Computed values

Ag₂CdSiO₄ (Pmn2₁, #31) by r²SCAN+rVV10 => total magnetic moment per atom 0.00 Bohr magnetons per atom
La₈CoTe₇ (Fm3̄m, #225) by r²SCAN+rVV10 => total magnetic moment per atom 0.00 Bohr magnetons per atom
Zr₂Co₂Ga₃Al₇ (Pmm2, #25) by r²SCAN => total magnetic moment per atom 0.00 Bohr magnetons per atom
CaAs₂O₆ (C2/c, #15) by HSE06 => total magnetic moment per atom 0.00 Bohr magnetons per atom
Ir₂TaGa (P4/mmm, #123) by r²SCAN => total magnetic moment per atom 0.00 Bohr magnetons per atom
CdZn₃As₄O₁₄ (P2₁, #4) by r²SCAN => total magnetic moment per atom 0.00 Bohr magnetons per atom
GaAl₆Sb₇ (P6₃, #173) by r²SCAN+rVV10 => total magnetic moment per atom 0.00 Bohr magnetons per atom
Zn₃Si₅C₂N₆ (I4̄3m, #217) by r²SCAN => total magnetic moment per atom 0.00 Bohr magnetons per atom
Co₁₅IrPt₅₆ (Cm, #8) by r²SCAN => total magnetic moment per atom 0.67 Bohr magnetons per atom
Pd₅Au₄In (Cmmm, #65) by r²SCAN => total magnetic moment per atom 0.00 Bohr magnetons per atom
TeSeO₄ (P2₁, #4) by r²SCAN+rVV10 => total magnetic moment per atom 0.00 Bohr magnetons per atom
Cr3O5 (Cmcm) by r²SCAN+rVV10 => total magnetic moment per atom 1.00 Bohr magnetons per atom
LiTl₂ZnAlS₄ (C222, #21) by r²SCAN => total magnetic moment per atom 0.00 Bohr magnetons per atom
In₆As₂Se₅S (Pm, #6) by r²SCAN+rVV10 => total magnetic moment per atom 0.00 Bohr magnetons per atom
LaRu2Si2 (I4/mmm) by r²SCAN => total magnetic moment per atom 0.00 Bohr magnetons per atom
Ba9Pd6O2 (R3) by r²SCAN => total magnetic moment per atom 0.00 Bohr magnetons per atom